1. W solute at the Σ9(221)[11̄0] STGB in fcc Ir, solute coverage of one atom per 0.89 nm²: DFT-PBEsol (remark: the same calculation in r2SCAN missed its lab check) lowest segregation energy, referenced to a substitutional site in bulk Ir (negative values favour segregation) -0.20 eV